First-principles data

bare, unpassivated (110) RuAl, surface Ru atom (bonded to 6 Al and 4 Ru, and to F and Si of the adsorbate; level with the adsorbate-free surface's top heavy atom) beside intact adsorbed SiF4, coverage 1.00 × 10¹⁴ cm⁻²
functional: r²SCAN+rVV10
remark: partly dissociated, with a bond stretched by over 18%; at best metastable, as a reacted form is lower
min. Ru-Al bond distance: 2.55 Å
max. Ru-Al bond distance: 2.64 Å
lower end of the Ru–Ru bond-length range: 2.95 Å
d$_{max}$(Ru–Ru): 3.06 Å
d(Ru–F_ads): 2.36 Å
d(Ru–Si_ads): 2.77 Å